{"formula": "orthorhombic In₂BiTe", "sg": "Cmcm", "xc": "PBEsol", "density of states within about 0.2 eV of the Fermi energy [states/eV per atom]": 0.304}
{"formula": "monoclinic HgPb₂Br₄(1 1 0)", "sg": "C2/m", "case": "12.7 Å film", "xc": "PBEsol", "calculated E_gap [eV]": 1.78}
{"formula": "tetragonal yttrium tetraboride", "sg": "P4/mbm", "case": "Ta_Y defect, 1 in 8", "xc": "HSE06", "substitutional energy [eV]": 3.89}
{"formula": "monoclinic K₂TeBr₄I₂(0 0 1)", "sg": "C2/m", "case": "12.9 Å film", "xc": "vdW-DF-cx", "VBM depth below vacuum [eV]": 5.95}
{"formula": "Nb10MoWSn4", "sg": "I-42m", "xc": "PBEsol", "density of states within about 0.4 eV of the Fermi energy [states/eV per atom]": 0.988, "mixing enthalpy with respect to P-4m2 Nb₅MoSn₂ and P-4m2 Nb₅WSn₂ [meV atom⁻¹]": -0.196}
{"formula": "Y2Sc3AlN6", "sg": "C2", "case": "neutral Y vacancy (site 1 of 2), 48-atom cell, from the pure elements", "xc": "LDA", "remark": "doubtful: it includes the strain energy of another functional's geometry", "energy of formation [eV]": 9.07}
{"formula": "tetragonal SrCa₆Mg₂", "sg": "P4/mmm", "case": "Y_Ca defect (site 2 of 3), 1 in 24", "xc": "optPBE-vdW", "remark": "doubtful: it includes the strain energy of another functional's geometry", "substitutional energy [eV]": 0.40}
{"formula": "tetragonal BeGeN₂", "sg": "I-42d", "xc": "HSE06", "a [Å]": 4.166, "lattice parameter c [Å]": 8.417, "volumetric mass density [g/cc]": 4.985, "mean nearest-neighbor separation [Å]": 1.790, "min. internuclear distance [Å]": 1.769}